Calculated properties

According to DFT-r2SCAN, Ag₃GeF₇ (space group Cm) has a B/G ratio of 5.65, a longitudinal sound velocity of 3.13 km s⁻¹, a transverse elastic wave velocity vt of 1.19 km s⁻¹, a Debye sound velocity vD of 1.34 km s⁻¹, a θD of 166 K and a theoretical minimum κL of 0.53 W/mK. At the DFT-r2SCAN level, Pd3Al (space group I4/mcm) (remark: metallic, and in good metals electrons carry most of the heat) shows a B/G ratio of 3.55, a longitudinal sound velocity of 4.94 km s⁻¹, a transverse elastic wave velocity vt of 2.23 km s⁻¹, a Debye sound velocity vD of 2.52 km s⁻¹, a θD of 307 K and a theoretical minimum κL of 0.88 W/mK. According to DFT-r2SCAN, Ti2TaP2 (space group P4/mbm) (remark: metallic, and in good metals electrons carry most of the heat) has a B/G ratio of 1.78, a longitudinal sound velocity of 6.27 km s⁻¹, a transverse elastic wave velocity vt of 3.56 km s⁻¹, a Debye sound velocity vD of 3.95 km s⁻¹, a θD of 482 K and a theoretical minimum κL of 1.2 W/mK. According to DFT-r2SCAN, Mn₂C (space group Pbcn) (remark: metallic, and in good metals electrons carry most of the heat) has a B/G ratio of 1.68, a longitudinal sound velocity of 6.58 km s⁻¹, a transverse elastic wave velocity vt of 3.79 km s⁻¹, a Debye sound velocity vD of 4.21 km s⁻¹, a θD of 572 K and a theoretical minimum κL of 1.6 W/mK. According to DFT-r2SCAN, Mg₄CuAg₃ (space group P4/mmm) (remark: metallic, and in good metals electrons carry most of the heat) has a B/G ratio of 2.14, a longitudinal sound velocity of 4.49 km s⁻¹, a transverse elastic wave velocity vt of 2.41 km s⁻¹, a Debye sound velocity vD of 2.69 km s⁻¹, a θD of 310 K and a theoretical minimum κL of 0.77 W/mK. At the DFT-r2SCAN level, Zr₆C₂O₃N (space group C2/m) (remark: metallic, and in good metals electrons carry most of the heat) shows a B/G ratio of 1.88, a longitudinal sound velocity of 7.21 km s⁻¹, a transverse elastic wave velocity vt of 4.02 km s⁻¹, a Debye sound velocity vD of 4.48 km s⁻¹, a θD of 574 K and a theoretical minimum κL of 1.6 W/mK. According to DFT-r2SCAN, K₃SbO₃ (space group P2₁3) has a B/G ratio of 2.21, a longitudinal sound velocity of 3.37 km s⁻¹, a transverse elastic wave velocity vt of 1.79 km s⁻¹, a Debye sound velocity vD of 2.00 km s⁻¹, a θD of 217 K and a theoretical minimum κL of 0.51 W/mK. According to DFT-r2SCAN, AgGa(SO₄)₂ (space group C2/m) has a B/G ratio of 1.96, a longitudinal sound velocity of 4.71 km s⁻¹, a transverse elastic wave velocity vt of 2.60 km s⁻¹, a Debye sound velocity vD of 2.89 km s⁻¹, a θD of 373 K and a theoretical minimum κL of 1.0 W/mK. According to DFT-r2SCAN, Pd₂InGe (space group P2₁/m) (remark: metallic, and in good metals electrons carry most of the heat) has a B/G ratio of 3.94, a longitudinal sound velocity of 4.13 km s⁻¹, a transverse elastic wave velocity vt of 1.80 km s⁻¹, a Debye sound velocity vD of 2.03 km s⁻¹, a θD of 230 K and a theoretical minimum κL of 0.62 W/mK. According to r2SCAN+rVV10, SrAgScTe₃ (space group Cmcm) has a B/G ratio of 2.24, a longitudinal sound velocity of 3.44 km s⁻¹, a transverse elastic wave velocity vt of 1.82 km s⁻¹, a Debye sound velocity vD of 2.03 km s⁻¹, a θD of 198 K and a theoretical minimum κL of 0.42 W/mK. At the DFT-r2SCAN level, Ca₂FePt₃Ge₄ (space group P-4m2) (remark: metallic, and in good metals electrons carry most of the heat) shows a B/G ratio of 3.60, a longitudinal sound velocity of 4.09 km s⁻¹, a transverse elastic wave velocity vt of 1.84 km s⁻¹, a Debye sound velocity vD of 2.08 km s⁻¹, a θD of 234 K and a theoretical minimum κL of 0.62 W/mK. According to DFT-r2SCAN, Pt₅Al₃ (space group Cmmm) (remark: metallic, and in good metals electrons carry most of the heat) has a B/G ratio of 2.77, a longitudinal sound velocity of 4.69 km s⁻¹, a transverse elastic wave velocity vt of 2.31 km s⁻¹, a Debye sound velocity vD of 2.60 km s⁻¹, a θD of 317 K and a theoretical minimum κL of 0.87 W/mK. According to DFT-r2SCAN, B-type Er₂SiO₅ has a B/G ratio of 1.49, a longitudinal sound velocity of 5.19 km s⁻¹, a transverse elastic wave velocity vt of 3.09 km s⁻¹, a Debye sound velocity vD of 3.42 km s⁻¹, a θD of 433 K and a theoretical minimum κL of 1.1 W/mK. At the DFT-r2SCAN level, Ca₆PN₂ (space group C2/m) (remark: metallic, and in good metals electrons carry most of the heat) shows a B/G ratio of 1.57, a longitudinal sound velocity of 6.17 km s⁻¹, a transverse elastic wave velocity vt of 3.62 km s⁻¹, a Debye sound velocity vD of 4.01 km s⁻¹, a θD of 412 K and a theoretical minimum κL of 0.89 W/mK. At the DFT-r2SCAN level, La₂CSe (space group R-3m) shows a B/G ratio of 1.79, a longitudinal sound velocity of 4.86 km s⁻¹, a transverse elastic wave velocity vt of 2.75 km s⁻¹, a Debye sound velocity vD of 3.06 km s⁻¹, a θD of 312 K and a theoretical minimum κL of 0.68 W/mK. At the DFT-r2SCAN level, Sc3Ni11Si4 (space group P63/mmc) (remark: metallic, and in good metals electrons carry most of the heat) shows a B/G ratio of 2.29, a longitudinal sound velocity of 6.48 km s⁻¹, a transverse elastic wave velocity vt of 3.40 km s⁻¹, a Debye sound velocity vD of 3.81 km s⁻¹, a θD of 490 K and a theoretical minimum κL of 1.4 W/mK. At the DFT-r2SCAN level, Ta2VW (space group Fm-3m) (remark: metallic, and in good metals electrons carry most of the heat) shows a B/G ratio of 2.35, a longitudinal sound velocity of 4.62 km s⁻¹, a transverse elastic wave velocity vt of 2.41 km s⁻¹, a Debye sound velocity vD of 2.69 km s⁻¹, a θD of 314 K and a theoretical minimum κL of 0.81 W/mK. According to DFT-r2SCAN, RbCuO (space group I4/mmm) has a B/G ratio of 2.51, a longitudinal sound velocity of 3.36 km s⁻¹, a transverse elastic wave velocity vt of 1.71 km s⁻¹, a Debye sound velocity vD of 1.92 km s⁻¹, a θD of 205 K and a theoretical minimum κL of 0.48 W/mK. According to DFT-r2SCAN, Ba3Sr4Sn4 (space group Immm) has a B/G ratio of 1.69, a longitudinal sound velocity of 3.19 km s⁻¹, a transverse elastic wave velocity vt of 1.84 km s⁻¹, a Debye sound velocity vD of 2.04 km s⁻¹, a θD of 176 K and a theoretical minimum κL of 0.32 W/mK. According to DFT-r2SCAN, CaAg₂GaF₈ (space group P2/m) has a B/G ratio of 2.10, a longitudinal sound velocity of 3.18 km s⁻¹, a transverse elastic wave velocity vt of 1.72 km s⁻¹, a Debye sound velocity vD of 1.91 km s⁻¹, a θD of 234 K and a theoretical minimum κL of 0.62 W/mK. According to DFT-r2SCAN, FePd₅Cu₄ (space group P4/mmm) (remark: metallic, and in good metals electrons carry most of the heat) has a B/G ratio of 3.54, a longitudinal sound velocity of 4.80 km s⁻¹, a transverse elastic wave velocity vt of 2.17 km s⁻¹, a Debye sound velocity vD of 2.45 km s⁻¹, a θD of 307 K and a theoretical minimum κL of 0.90 W/mK. At the r2SCAN+U level, NiVO₄ (space group Cm) shows a B/G ratio of 2.26, a longitudinal sound velocity of 6.22 km s⁻¹, a transverse elastic wave velocity vt of 3.28 km s⁻¹, a Debye sound velocity vD of 3.67 km s⁻¹, a θD of 508 K and a theoretical minimum κL of 1.5 W/mK. According to DFT-r2SCAN, Mg₂MnGaN₄ (space group Pmn2₁) has a B/G ratio of 2.26, a longitudinal sound velocity of 7.80 km s⁻¹, a transverse elastic wave velocity vt of 4.12 km s⁻¹, a Debye sound velocity vD of 4.60 km s⁻¹, a θD of 604 K and a theoretical minimum κL of 1.7 W/mK. At the DFT-r2SCAN level, ordered Cd₀.₅Zn₀.₅S₂C₂N₂ (space group I-4) shows a B/G ratio of 1.96, a longitudinal sound velocity of 2.46 km s⁻¹, a transverse elastic wave velocity vt of 1.35 km s⁻¹, a Debye sound velocity vD of 1.51 km s⁻¹, a θD of 165 K and a theoretical minimum κL of 0.39 W/mK.